Compound	Space group	System	Functional	Remark	Total magnetization of the cell [μ_B]	Maximum spin magnetic moment on a single atom [μ_B]
LiYSe2	#166	substitutional zirconium on the yttrium site (Zr(Y)), dopant: Zr, 25%	WC	doubtful	0.003	0.001